Cs2AuI (space group R3m) by PET-MAD-S 1.6 (machine-learned potential) -> elastic stiffness constant C44 7.88 GPa, polycrystalline Poisson's ratio ν (Hill average) 0.263, polycrystalline P-wave velocity 1.807 km s⁻¹, transverse acoustic velocity vT in polycrystalline form 1.025 km s⁻¹, θD from elastic constants 90.84 K
Ba2MgPd (space group R3m) by MACE-MPA-0 (machine-learned potential) -> elastic stiffness constant C44 5.03 GPa, polycrystalline Poisson's ratio ν (Hill average) 0.341, polycrystalline P-wave velocity 2.216 km s⁻¹, transverse acoustic velocity vT in polycrystalline form 1.090 km s⁻¹, θD from elastic constants 105.5 K
Sn2BiSbS5 (space group R3m) by rVV10 -> elastic stiffness constant C44 14.21 GPa, polycrystalline Poisson's ratio ν (Hill average) 0.322
TaNbCSn (space group P-3m1) by PET-MAD-S 1.6 (machine-learned potential) -> elastic stiffness constant C44 78.52 GPa, polycrystalline Poisson's ratio ν (Hill average) 0.304, polycrystalline P-wave velocity 4.487 km s⁻¹, transverse acoustic velocity vT in polycrystalline form 2.381 km s⁻¹, θD from elastic constants 315.4 K
NaGaSi (space group P4/nmm) by PET-OMAD-S (machine-learned potential) -> elastic stiffness constant C44 17.89 GPa, polycrystalline Poisson's ratio ν (Hill average) 0.322, polycrystalline P-wave velocity 4.157 km s⁻¹, transverse acoustic velocity vT in polycrystalline form 2.131 km s⁻¹, θD from elastic constants 258.7 K
Sc2O2Te (space group P-3m1) by PET-OMAD-S (machine-learned potential) -> elastic stiffness constant C44 70.90 GPa, polycrystalline Poisson's ratio ν (Hill average) 0.294, polycrystalline P-wave velocity 6.124 km s⁻¹, transverse acoustic velocity vT in polycrystalline form 3.306 km s⁻¹, θD from elastic constants 440.2 K
Mo3Rh2Pt (space group P-6m2) by MACE-MPA-0 (machine-learned potential) -> elastic stiffness constant C44 104.5 GPa, polycrystalline Poisson's ratio ν (Hill average) 0.324, polycrystalline P-wave velocity 5.645 km s⁻¹, transverse acoustic velocity vT in polycrystalline form 2.879 km s⁻¹, θD from elastic constants 389.9 K
HfZrZnGa (space group I-4m2) by PET-OMAD-S (machine-learned potential) -> elastic stiffness constant C44 81.75 GPa, polycrystalline Poisson's ratio ν (Hill average) 0.311, polycrystalline P-wave velocity 4.306 km s⁻¹, transverse acoustic velocity vT in polycrystalline form 2.255 km s⁻¹, θD from elastic constants 288.0 K
Hf3ZrN3 (space group R3m) by SevenNet-0 (machine-learned potential) -> elastic stiffness constant C44 49.51 GPa, polycrystalline Poisson's ratio ν (Hill average) 0.363, polycrystalline P-wave velocity 4.745 km s⁻¹, transverse acoustic velocity vT in polycrystalline form 2.203 km s⁻¹, θD from elastic constants 310.3 K
Co2NiSn4 (space group R-3m) by MACE-MPA-0 (machine-learned potential) -> elastic stiffness constant C44 57.37 GPa, polycrystalline Poisson's ratio ν (Hill average) 0.325, polycrystalline P-wave velocity 4.277 km s⁻¹, transverse acoustic velocity vT in polycrystalline form 2.179 km s⁻¹, θD from elastic constants 274.9 K
SrCaAg2Ga2 (space group P-3m1) by MACE-MPA-0 (machine-learned potential) -> elastic stiffness constant C44 19.71 GPa, polycrystalline Poisson's ratio ν (Hill average) 0.265, polycrystalline P-wave velocity 3.371 km s⁻¹, transverse acoustic velocity vT in polycrystalline form 1.905 km s⁻¹, θD from elastic constants 216.9 K
In2Ga2AlN5 (space group R3m) by GFN1-xTB (tight binding) -> elastic stiffness constant C44 37.19 GPa, polycrystalline Poisson's ratio ν (Hill average) 0.299, Vickers hardness (empirical model) 6.159 GPa, polycrystalline P-wave velocity 5.151 km s⁻¹, transverse acoustic velocity vT in polycrystalline form 2.759 km s⁻¹, θD from elastic constants 376.7 K
BaRh (space group P6_3/mmc) by MACE-MPA-0 (machine-learned potential) -> elastic stiffness constant C44 9.55 GPa, polycrystalline Poisson's ratio ν (Hill average) 0.343, polycrystalline P-wave velocity 3.094 km s⁻¹, transverse acoustic velocity vT in polycrystalline form 1.513 km s⁻¹, θD from elastic constants 160.2 K
Ni2CuAl (space group P4/mmm) by SevenNet-l3i5 (machine-learned potential) -> elastic stiffness constant C44 90.71 GPa, polycrystalline Poisson's ratio ν (Hill average) 0.354, polycrystalline P-wave velocity 5.791 km s⁻¹, transverse acoustic velocity vT in polycrystalline form 2.749 km s⁻¹, θD from elastic constants 408.2 K
ZnAlSbTe (space group R3m) by PET-OMat-S (machine-learned potential) -> elastic stiffness constant C44 23.11 GPa, polycrystalline Poisson's ratio ν (Hill average) 0.264, polycrystalline P-wave velocity 4.099 km s⁻¹, transverse acoustic velocity vT in polycrystalline form 2.321 km s⁻¹, θD from elastic constants 247.6 K
Ti5Pd (space group P4/mmm) by PET-OMAD-S (machine-learned potential) (remark: doubtful: it relaxed to a cell whose proportions differ from the given one's by over 8%) -> elastic stiffness constant C44 64.51 GPa, polycrystalline Poisson's ratio ν (Hill average) 0.375, polycrystalline P-wave velocity 5.098 km s⁻¹, transverse acoustic velocity vT in polycrystalline form 2.280 km s⁻¹, θD from elastic constants 303.2 K
MgYPdAg (space group F-43m) by PBEsol -> elastic stiffness constant C44 20.57 GPa, unscreened plasma energy averaged over polarisation directions 6.014 eV, orientation-averaged ρλ product 9.294 10⁻¹⁶ Ω m², polycrystalline Poisson's ratio ν (Hill average) 0.390, polycrystalline P-wave velocity 4.029 km s⁻¹, transverse acoustic velocity vT in polycrystalline form 1.714 km s⁻¹
Sc6InGaN8 (space group R3m) by PET-OMat-S+D3(BJ) (machine-learned potential) -> elastic stiffness constant C44 103.2 GPa, polycrystalline Poisson's ratio ν (Hill average) 0.247, polycrystalline P-wave velocity 8.312 km s⁻¹, transverse acoustic velocity vT in polycrystalline form 4.820 km s⁻¹, θD from elastic constants 711.7 K
ZnInAlS4 (space group I-4) by PET-OMat-S (machine-learned potential) -> elastic stiffness constant C44 33.20 GPa, polycrystalline Poisson's ratio ν (Hill average) 0.252, polycrystalline P-wave velocity 4.487 km s⁻¹, transverse acoustic velocity vT in polycrystalline form 2.583 km s⁻¹, θD from elastic constants 298.8 K
BaGa2Te4 (space group P4/nbm) by PET-OMAD-S (machine-learned potential) -> elastic stiffness constant C44 13.56 GPa, polycrystalline Poisson's ratio ν (Hill average) 0.256, polycrystalline P-wave velocity 2.706 km s⁻¹, transverse acoustic velocity vT in polycrystalline form 1.549 km s⁻¹, θD from elastic constants 158.9 K
LiZn2AlO4 (space group I-42m) by MACE-MPA-0 (machine-learned potential) -> elastic stiffness constant C44 83.15 GPa, polycrystalline Poisson's ratio ν (Hill average) 0.310, polycrystalline P-wave velocity 6.602 km s⁻¹, transverse acoustic velocity vT in polycrystalline form 3.465 km s⁻¹, θD from elastic constants 511.9 K
TaNb2V2N5 (space group P3m1) by SevenNet-l3i5 (machine-learned potential) -> elastic stiffness constant C44 16.62 GPa, polycrystalline Poisson's ratio ν (Hill average) 0.386, polycrystalline P-wave velocity 6.556 km s⁻¹, transverse acoustic velocity vT in polycrystalline form 2.825 km s⁻¹, θD from elastic constants 434.6 K
K2BiF6 (space group P-3m1) by SevenNet-0 (machine-learned potential) -> elastic stiffness constant C44 7.10 GPa, highest Gamma-point phonon wavenumber of the calculated cell 449.4 cm⁻¹, polycrystalline Poisson's ratio ν (Hill average) 0.299, polycrystalline P-wave velocity 2.800 km s⁻¹, transverse acoustic velocity vT in polycrystalline form 1.500 km s⁻¹, θD from elastic constants 191.1 K
TaZrVN3 (space group P-6) by SevenNet-0 (machine-learned potential) -> elastic stiffness constant C44 48.12 GPa, polycrystalline Poisson's ratio ν (Hill average) 0.388, polycrystalline P-wave velocity 5.990 km s⁻¹, transverse acoustic velocity vT in polycrystalline form 2.563 km s⁻¹, θD from elastic constants 382.8 K